First-principles data

[r2SCAN+rVV10] α-cristobalite SiO₂(101) with a single-silanol density of 4.9 nm⁻², band of the N-N stretch of NH bonded to Hf and N (mixed with the symmetric N-C stretch of CH3 bonded to N; rock of CH3 bonded to N; one mode per cell) at the reacting site after the step O-HfCl3* + Me2NNH2 → O-HfCl2(NHNMe2)* + HCl (earlier: HfCl4 binds at O-H and loses Cl as HCl), 1.6 nm² cell (remark: not checked against measurements; the product may have lower forms): IIR per cell (E ⊥ surface) = 36 km/mol
[rev-vdW-DF2] Si(100)-(2×1) with the dangling bond of each dimer atom saturated by H, band of the antisymmetric C-H stretch of CH3 bonded to C (12 modes per cell) at the reacting site after the step Si-H* + Hf(NEt2)4 → Si-Hf(NEt2)3* + HNEt2, 1.2 nm² cell (remark: not checked against measurements; the product may have lower forms): IIR per cell (E ⊥ surface) = 51 km/mol
[PBEsol] a-InGaZnO₄ terminated by OH at an areal density of 6.9 nm⁻², band of the rock of CH3 bonded to Sn (the lower in wavenumber of 2 such; 3 modes per cell) at the reacting site before the step O-SnMe3* + H2O → O-SnMe2(OH)* + CH4 (earlier: SnMe4 binds at O-H and loses Me as CH4), 1.2 nm² cell (remark: not checked against measurements; one small patch, and a learned potential made the glass): IIR per cell (E ⊥ surface) = 2.5 km/mol
[HSE06-D3(BJ)] β-Si₃N₄(0001) with NH₂ and NH coverages of 6.0 and 6.0 nm⁻², band of the Si-N stretch of NH2 bonded to Si (one mode per cell) at the reacting site after the step N-H* + SiMe3Cl → N-SiMe2Cl* + CH4, 1.5 nm² cell (remark: not checked against measurements; the product may have lower forms): IIR per cell (E ⊥ surface) = 18 km/mol
[PBEsol] clean (1̄11) facet of m-HfO₂, band of the symmetric C-H stretch of CH3 bonded to Si (the lower in wavenumber of 2 such; one mode per cell) at the reacting site after the step SiMe3Cl → SiMe3* + Cl*, 1.3 nm² cell (remark: not checked against measurements; the product may have lower forms; rough, from few k-points): integrated IR absorption intensity per cell, summed over both in-plane polarisations = 4.2 km/mol
[rev-vdW-DF2] uncovered (0001) face of ruthenium, band of the C-H stretch of CH bonded to two C (one mode per cell) at the reacting site before the step C5H5* + H* → CpH (earlier: CpH dissociates at a bond to H), 1.0 nm² cell (remark: not checked against measurements): IIR per cell (E ⊥ surface) = 0.7 km/mol
[r2SCAN+rVV10] fluorinated α-Al2O3(0001), with 15.3 bridging F per nm², band of the symmetric Al-F stretch of F bonded to two Al (mixed with the skeletal bend at Al bonded to three F and three O; one mode per cell), 1.4 nm² cell (remark: not checked against measurements; less sure, as it couples to atoms that were held): IIR per cell (E ⊥ surface) = 740 km/mol
[rev-vdW-DF2] bare Rh(111), band of the torsion of CH3 bonded to three Rh (one mode per cell) at the reacting site after the step InMe3 → InMe2* + Me*, 1.0 nm² cell (remark: not checked against measurements; the product may have lower forms): IIR per cell (E ⊥ surface) = 0.0 km/mol
[r2SCAN+rVV10] uncovered (110) face of molybdenum, band of the antisymmetric Mo-C stretch of C bonded to three Mo, O and W (the highest in wavenumber of 3 such; one mode per cell) at the reacting site after the step W(CO)6 → W(CO)5* + CO*, 1.1 nm² cell (remark: not checked against measurements; the product may have lower forms): IIR per cell (E ⊥ surface) = 1.4 km/mol